formula & space group & functional & remark & formation energy per atom [eV atom⁻¹] & measured \\
\hline
KYPdO$_3$ & Imm2, No. 44 & GGA-PBEsol & - & -1.93 & - \\
GaNbS$_4$ & P2/m, No. 10 & PBE+D3(BJ) & - & -0.77 & - \\
SbVAs2F2 & P-6m2 & PET-MAD-S 1.6 (machine-learned potential) & doubtful: it includes the strain energy of another functional's geometry & -0.73 & - \\
AuCu$_2$AsTe$_4$ & P-42m, No. 111 & PBEsol+D3 & doubtful: it includes the strain energy of another functional's geometry & 0.11 & - \\
LiAgF$_2$ & C2/m, No. 12 & SevenNet-0 (machine-learned potential) & - & -1.94 & - \\
WMoO6 & P4mm & GGA-PBE & - & -2.04 & - \\
ZrRuSiN & R3m, No. 160 & r²SCAN & - & -0.53 & - \\
Ag$_3$Bi$_2$SbSe$_6$ & P-3m1, No. 164 & SevenNet-l3i5 (machine-learned potential) & - & -0.24 & - \\
HfNb2N3 & Immm & r2SCAN+rVV10 & doubtful: it includes the strain energy of another functional's geometry & -1.47 & - \\
Na3PAs2I2 & Fmm2 & PBE+D4 & doubtful: it includes the strain energy of another functional's geometry & -0.54 & - \\
ordered Ga$_{0.8}$Al$_{0.2}$As & Imm2, No. 44 & revPBE+D3(BJ) & doubtful: it includes the strain energy of another functional's geometry & -0.29 & - \\
CsInMoS$_4$ & F-43m, No. 216 & GGA-PBEsol & - & -0.43 & - \\
ordered Ti$_{0.25}$Zr$_{0.75}$O$_2$ & I4/mmm, No. 139 & r²SCAN & doubtful: it includes the strain energy of another functional's geometry & -3.50 & - \\
B$_5$P$_3$As$_2$ & R3m, No. 160 & SCAN & - & -0.32 & - \\
ZrWS2 & Pmm2 & WC & doubtful: it includes the strain energy of another functional's geometry & -0.89 & - \\
CdBe$_4$S$_5$ & R3m, No. 160 & r²SCAN & - & -1.04 & - \\
Fe$_3$AuNi$_8$ & Pmmm, No. 47 & SevenNet-l3i5 (machine-learned potential) & - & -0.03 & - \\
ordered Cs$_{0.5}$Rb$_{0.5}$I & P4/mmm, No. 123 & PBE+D3(BJ) & - & -1.79 & - \\
Mg$_7$Al & P-6m2, No. 187 & PET-OMAD-S (machine-learned potential) & - & 0.02 & - \\
Sr2MgWO6 & Fm-3m & TPSS & doubtful: it includes the strain energy of another functional's geometry & -2.78 & - \\
Li3LaPAs & P3m1 & SevenNet-0 (machine-learned potential) & - & -1.02 & - \\
ordered Hf$_{0.25}$Ti$_{0.75}$Si & Pmc2$_1$, No. 26 & r²SCAN & - & -0.80 & - \\
HgZn$_5$S$_6$ & Pm, No. 6 & GGA-PBEsol & - & -0.69 & - \\
NbMo$_3$ & Pm-3m, No. 221 & GGA-PBEsol & - & 0.44 & - \\
IrV3O8 & C2/m & r²SCAN & - & -2.20 & - \\
hafnium oxide (HfO$_2$) & P-3m1, No. 164 & PBE+D3(BJ) & - & -3.36 & HfO2 (monoclinic, P21/c): formation enthalpy -1144.7 kJ/mol (298 K) \\
cubic strontium titanate & - & rSCAN & - & -3.44 & formation enthalpy -398.9 kcal/mol \\
ScTi3C4 & Cmmm & GGA-PBEsol & - & -0.75 & - \\
Li2CoGeO4 & P2/m & WC & - & -1.75 & - \\
TiMnSn$_4$ & P6$_2$22, No. 180 & GGA-PBE & - & -0.11 & - \\
Zn$_2$GaAl$_3$O$_8$ & Cm, No. 8 & PBEsol+D3(BJ) & doubtful: it includes the strain energy of another functional's geometry & -2.42 & - \\
Hf2Sn3O10 & Cmmm & GGA-PBE & - & -2.33 & - \\